crystal	system	theory	remark	centre-of-mass height above the mid-plane of the sheet [angstrom]	in-plane separation between the molecular center of mass (COM) and the center of the defect [angstrom]	acute inclination of the molecular axis to the sheet normal [deg]	q_Bader(molecule) [e]	minimum molecule–sheet distance d(N_mol–Mo_sheet) [angstrom]	r(N-N) of the molecule [angstrom]
one N2 molecule on free-standing monolayer 1H-MoS2 with two S vacancies, one in each face and as close as they can be	at the transition state for passing through	r2SCAN+rVV10	the gas bonds to the opening on its way, and may stay there; the molecule can also react with the sheet	2.79	0.37	21	-0.12	2.35	1.107